Calculated properties

Q: What does rev-vdW-DF2 give for ZrCp adsorbed on Al-terminated D023-ZrAl3(110)?
A: The shortest interfacial Zr–Al bond, adsorbate Zr to surface Al is 2.77 Å, the longest intra-adsorbate Zr-C bond length is 2.52 Å and the longest C-C bond length in the adsorbate is 1.43 Å.